DFT results

1. clean tungsten (110) surface, MoCl5 adsorbed on a full inhibitor layer of hexanethiol (bound by HexSH → C6H13S* + ½ H2; 6.1 per nm²), supercell area of 1.48 nm²: r²SCAN+rVV10 (remark: not checked against measurements; the adsorbed precursor is ionized, so this holds only at about one per cell) molecular adsorption energy (negative if bound) -1.41 eV
2. surface reaction BH_ad → B_ad + H_ad on Rh(111) in the presence of 13.9 preadsorbed F per nm², A = 1.01 nm²: harmonic transition-state theory on r²SCAN+rVV10//rev-vdW-DF2 (remark: the same calculation in rev-vdW-DF2 missed its lab check on clean surfaces' barriers; an adsorbed atom has sunk below the surface; only an estimate, as no saddle converged; the slab's lower magnetic state isn't used) log10 of the reverse rate constant in s⁻¹ at 300 °C, per site at unit coverages 10.5